Computed values

MnCu3Al4 (R-3m) by r²SCAN => largest atomic magnetic moment 3.87 μ_B, μ_0M 0.00 T, abs(P(E_F)) 0.00 %, E(lowest non-FM order) − E(FM) -13 meV per magnetic atom
V2Au3P3 (#59) by r²SCAN+rVV10 (remark: the magnetic order is undecided) => largest atomic magnetic moment 0.86 μ_B, μ_0M 0.09 T, abs(P(E_F)) 10 %
MnNH·NH3 (P21/c) by r²SCAN+U+rVV10 => largest atomic magnetic moment 3.87 μ_B, μ_0M 0.00 T, E(lowest non-FM order) − E(FM) -429 meV per magnetic atom
Ti2W8Mn5 (#136) by r²SCAN (remark: the magnetic order is undecided) => largest atomic magnetic moment 2.69 μ_B, μ_0M 0.11 T, abs(P(E_F)) 27 %, E(lowest non-FM order) − E(FM) -134 meV per magnetic atom